Calculated properties

r2SCAN meta-GGA predicts that dissolved Mn in TiN (Fm-3m) (rich limits set by the pure elements or spontaneous vacancies, ignoring other compounds) (remark: this method missed its lab check) has an equilibrium activation energy Q for diffusion via N vacancies in the Ti-rich limit, measured from its lowest-energy site of 5.55 eV and an activation energy for N-vacancy-mediated diffusion at equilibrium under N-rich conditions, referenced to the most stable site of 12.19 eV.